When the reaction O-H* + Mo(NtBu)2(NMe2)2 → O-Mo(NtBu)2(NMe2)* + HNMe2 (Mo(NtBu)2(NMe2)2 = bis(tert-butylimido)bis(dimethylamido)molybdenum) on amorphous SiO2 with 4.1 OH/nm² (surface cell area 1.45 nm², p = 10 Pa) is calculated with transition-state theory on rev-vdW-DF2//r2SCAN+rVV10 (remark: this method missed its lab check on sticking probabilities; an upper limit; no saddle was found; one patch of a glass that a learned potential made; the slab has a lower form), the log10 of the reaction probability at 250 °C is 0.0.

When the reaction [C2H5O]* + Hf(NMe2)4 → NMe2* + [C2H5O]Hf(NMe2)3 (Hf(NMe2)4 = tetrakis(dimethylamido)hafnium) at a full inhibitor layer of ethanol (bound by EtOH + OH* → C2H5O* + H2O; 4.1 per nm²) on amorphous TiO2 with 4.1 OH/nm² (surface cell area 1.46 nm², p = 10 Pa) is calculated with transition-state theory on optB88-vdW//r2SCAN+rVV10 (remark: not checked against measurements; no saddle was found; one patch of a glass that a learned potential made; the products lie above the transition state; with estimated vibrations), the log10 of the reaction probability at 250 °C is -0.4.

We ran transition-state theory on optB88-vdW//r2SCAN+rVV10 on the reaction [C5H7O2]* + Mo(C6H6)2 → [C5H7O2]Mo(C6H6)* + C6H6 at a full inhibitor layer of acetylacetone (enol) (bound by Hacac + NH2* → C5H7O2* + NH3; 3.4 per nm²) on amorphous Si3N4 with surface densities of 4.3 NH2 and 4.3 NH per nm² (surface cell area 1.16 nm², p = 10 Pa) (remark: not checked against measurements; a structure isn't fully relaxed; from a constrained structure, not a true saddle; its edge-sharing tetrahedra may be unusually reactive; one patch of a glass that a learned potential made; the slab has a lower form; the top may be a constrained point on the way into the layer; with estimated vibrations) and found that its log10 of the reaction probability at 250 °C is -12.7.

We ran transition-state theory with Eckart tunneling on ωB97M-V//ωB97X-D3(BJ) on the metathesis reaction MoO2Br2 + Al(C2H5)3 → MoO2(C2H5)Br + Al(C2H5)2Br in the gas phase (remark: not checked against measurements; overstated, as the saddle lies below the reactants) and found that its log10 per-collision reaction probability (HPL, 100 °C) is -2.4, its log10 per-collision reaction probability (HPL, 200 °C) is -3.4, its log10 per-collision reaction probability (HPL, 300 °C) is -4.0 and its log10 per-collision reaction probability (HPL, 400 °C) is -4.4.

When the reaction MoCl5 → MoCl4* + Cl* at a full inhibitor layer of p-toluidine (bound by toluidine → C7H8N* + ½ H2; 2.0 per nm²), less one molecule per cell, on Mo(110) (clean surface) (surface cell area 1.54 nm², p = 10 Pa) is calculated with transition-state theory on rev-vdW-DF2//r2SCAN+rVV10 (remark: not checked against measurements; an upper limit; with estimated vibrations), the log10 of the reaction probability at 400 °C is 0.0.

When the addition reaction WO2Cl2 + SiH4 → W(SiH3O)(OH)Cl2 in the gas phase is calculated with transition-state theory with Eckart tunneling on ωB97M-V//ωB97X-D3(BJ) (remark: not checked against measurements; needs a change of spin, so may be far slower; may be far slower at low pressure; a path in another spin may be far faster; strong spin-orbit coupling is left out), the log10 of the singlet-channel reaction efficiency k/k_coll at 100 °C in the high-pressure limit is -34.4, the log10 of the singlet-channel reaction efficiency k/k_coll at 200 °C in the high-pressure limit is -28.1, the log10 of the singlet-channel reaction efficiency k/k_coll at 300 °C in the high-pressure limit is -24.0 and the log10 of the singlet-channel reaction efficiency k/k_coll at 400 °C in the high-pressure limit is -21.1.

When the reaction MoCl5 → MoCl4* + Cl* at a full inhibitor layer of 2,2,6,6-tetramethyl-3,5-heptanedione (enol) (bound by Hthd → C11H19O2* + ½ H2; 1.3 per nm²), less one molecule per cell, on W(110) (clean surface) (surface cell area 1.48 nm², p = 10 Pa) is calculated with transition-state theory on optB88-vdW//r2SCAN+rVV10 (remark: not checked against measurements; an unconfirmed saddle; with estimated vibrations), the log10 of the reaction probability at 400 °C is 0.0.

We ran transition-state theory with Eckart tunneling on ωB97M-V//ωB97X-D3(BJ) on the homogeneous gas reaction in which RhCl(CO)2 oxidatively adds CH3OH to afford RhH(CH3O)Cl(CO)2 (remark: this method missed its lab check on rates; may be far slower at low pressure) and found that its log10 per-collision reaction probability (HPL, 100 °C) is -16.2, its log10 per-collision reaction probability (HPL, 200 °C) is -14.0, its log10 per-collision reaction probability (HPL, 300 °C) is -12.5 and its log10 per-collision reaction probability (HPL, 400 °C) is -11.4.

We ran transition-state theory with Eckart tunneling on ωB97M-V//ωB97X-D3(BJ) on the gas-phase reaction Hf(N(CH3)2)3Cp + cyclo[CH2SiH2CH2SiH2] → Hf(CH2SiH2CH2SiH2N(CH3)2)(N(CH3)2)2Cp (second reactant: a molecular model of a carbosilane ring of two Si; surface modeled: a low-k organosilicate) (remark: not checked against measurements; another of the model's groups binds in the highest saddle, which may lie too low) and found that its log10 per-collision reaction probability (HPL, 100 °C) is -15.3, its log10 per-collision reaction probability (HPL, 200 °C) is -13.8, its log10 per-collision reaction probability (HPL, 300 °C) is -12.8 and its log10 per-collision reaction probability (HPL, 400 °C) is -12.1.

We ran transition-state theory on rev-vdW-DF2//r2SCAN+rVV10 on the reaction [C2H5O]* + MoOCl4 → Cl* + [C2H5O]MoOCl3 at a full inhibitor layer of ethanol (bound by EtOH → C2H5O* + ½ H2; 6.7 per nm²), less one molecule per cell, on clean TiN (100) facet (surface cell area 1.78 nm², p = 10 Pa) (remark: not checked against measurements; no saddle was found; the products lie above the transition state; with estimated vibrations) and found that its log10 of the reaction probability at 400 °C is 0.0.

We ran transition-state theory on r2SCAN+rVV10 on the reaction O-H* + Hf(NMe2)4 → O-Hf(NMe2)3* + HNMe2 (Hf(NMe2)4 = tetrakis(dimethylamido)hafnium) at a full inhibitor layer of ethanol (bound by EtOH + OH* → C2H5O* + H2O; 4.7 per nm²), less one molecule per cell, on amorphous Ta2O5 with 4.7 OH per nm² (1.27 nm² cell, gas at 10 Pa) (remark: not checked against measurements; an upper limit; one patch of a glass that a learned potential made; the slab has a lower form; with estimated vibrations) and found that its log10 of the reaction probability at 250 °C is 0.0.

We ran transition-state theory with Eckart tunneling on ωB97M-V//ωB97X-D3(BJ) on the metathesis reaction InF3 + Si2H6 → InHF2 + SiH3SiH2F in the gas phase (remark: not checked against measurements; overstated, as the saddle lies below the reactants) and found that its log10 per-collision reaction probability (HPL, 100 °C) is -3.0, its log10 per-collision reaction probability (HPL, 200 °C) is -3.3, its log10 per-collision reaction probability (HPL, 300 °C) is -3.6 and its log10 per-collision reaction probability (HPL, 400 °C) is -3.7.

We ran transition-state theory with Eckart tunneling on ωB97M-V//ωB97X-D3(BJ) on the gas-phase abstraction Ir(MeCp)(cod) + CH3 → Ir(cyclo[CH2CH2CHCHCH2CHCHCH])(MeCp) + CH4 (cod: 1,5-cyclooctadiene) (remark: not checked against measurements) and found that its log10 per-collision reaction probability (HPL, 100 °C) is -8.6, its log10 per-collision reaction probability (HPL, 200 °C) is -7.8, its log10 per-collision reaction probability (HPL, 300 °C) is -7.2 and its log10 per-collision reaction probability (HPL, 400 °C) is -6.8.

We ran transition-state theory on optB88-vdW//r2SCAN+rVV10 on the reaction Al(iBu)3 → AlC4H9* + C4H9* + C4H9* (in which further bonds part too; Al(iBu)3 = triisobutylaluminium) on Ru(0001) (clean surface) (surface cell area 1.57 nm², p = 10 Pa) (remark: r2SCAN+rVV10 missed its lab check on sticking probabilities; an upper limit; no saddle was found) and found that its log10 of the reaction probability at 250 °C is 0.0.

When Ga(CH3)3 + N2H4 → Ga(NH2NH)(CH3)2 + CH4 (gas-phase protonolysis) is calculated with transition-state theory with Eckart tunneling on ωB97M-V//ωB97X-D3(BJ) (remark: this method missed its lab check on rates), the log10 per-collision reaction probability (HPL, 100 °C) is -13.3, the log10 per-collision reaction probability (HPL, 200 °C) is -11.6, the log10 per-collision reaction probability (HPL, 300 °C) is -10.4 and the log10 per-collision reaction probability (HPL, 400 °C) is -9.5.

We ran transition-state theory with Eckart tunneling on ωB97M-V//ωB97X-D3(BJ) on the gas-phase insertion reaction of SiH2 with HfF4 giving Hf(SiH2F)F3 (remark: this method missed its lab check on rates; in ωB97M-V at 300 °C it's limited by collisions, so only an upper bound; overstated, as the saddle lies below the reactants; may be far slower at low pressure) and found that its log10 per-collision reaction probability (HPL, 100 °C) is 0.0, its log10 per-collision reaction probability (HPL, 200 °C) is 0.0, its log10 per-collision reaction probability (HPL, 300 °C) is 0.0 and its log10 per-collision reaction probability (HPL, 400 °C) is 0.0.

We ran transition-state theory with Eckart tunneling on ωB97M-V//ωB97X-D3(BJ) on the gas-phase oxidative addition Pt(CH2CHCH2)2 + Si2H6 → Pt(CH2CHCH2)2(SiH3)2 (remark: this method missed its lab check on rates; may be far slower at low pressure) and found that its log10 per-collision reaction probability (HPL, 100 °C) is -11.5, its log10 per-collision reaction probability (HPL, 200 °C) is -10.2, its log10 per-collision reaction probability (HPL, 300 °C) is -9.4 and its log10 per-collision reaction probability (HPL, 400 °C) is -8.8.

We ran transition-state theory with Eckart tunneling on ωB97M-V//ωB97X-D3(BJ) on the gas-phase ligand exchange VOCl3 + BH3 → VH(O)Cl2 + BH2Cl (remark: not checked against measurements; overstated, as the saddle lies below the reactants) and found that its log10 per-collision reaction probability (HPL, 100 °C) is -3.6, its log10 per-collision reaction probability (HPL, 200 °C) is -3.8, its log10 per-collision reaction probability (HPL, 300 °C) is -3.9 and its log10 per-collision reaction probability (HPL, 400 °C) is -4.0.

When the reaction O-H* + MoOCl4 → O-MoOCl3* + HCl on hydroxylated m-ZrO2(-111) with 4.5 bridging OH/nm² (surface cell area 1.33 nm², p = 10 Pa) is calculated with transition-state theory on r2SCAN+rVV10 (remark: this method missed its lab check on sticking probabilities; a lower path may exist), the log10 of the reaction probability at 250 °C is 0.0.

When the gas-phase insertion reaction of SiCl2 with SiH2Cl2 giving SiHCl2SiHCl2 is calculated with transition-state theory with Eckart tunneling on ωB97M-V//ωB97X-D3(BJ) (remark: this method missed its lab check on rates; may be far slower at low pressure), the log10 per-collision reaction probability (HPL, 100 °C) is -16.3, the log10 per-collision reaction probability (HPL, 200 °C) is -13.9, the log10 per-collision reaction probability (HPL, 300 °C) is -12.4 and the log10 per-collision reaction probability (HPL, 400 °C) is -11.3.

We ran transition-state theory with Eckart tunneling on ωB97M-V//ωB97X-D3(BJ) on the gas-phase reaction HF + cyclo[OSiH2OSiH2OSiH2OSiH2] → HOSiH2OSiH2OSiH2OSiH2F (second reactant: a molecular model of a siloxane ring of four Si; surface modeled: silica) (remark: not checked against measurements) and found that its log10 per-collision reaction probability (HPL, 100 °C) is -13.4, its log10 per-collision reaction probability (HPL, 200 °C) is -11.4, its log10 per-collision reaction probability (HPL, 300 °C) is -10.1 and its log10 per-collision reaction probability (HPL, 400 °C) is -9.1.

When the gas-phase abstraction Mo(N(CH3)2)4 + H → Mo(CH3NCH2)(N(CH3)2)3 + H2 is calculated with transition-state theory with Eckart tunneling on ωB97M-V//ωB97X-D3(BJ) (remark: not checked against measurements; in ωB97M-V at 300 °C it's limited by collisions, so only an upper bound; part of the path wasn't followed, so the barrier may be higher; overstated, as the saddle lies below the reactants), the log10 per-collision reaction probability (HPL, 100 °C) is 0.0, the log10 per-collision reaction probability (HPL, 200 °C) is 0.0, the log10 per-collision reaction probability (HPL, 300 °C) is 0.0 and the log10 per-collision reaction probability (HPL, 400 °C) is 0.0.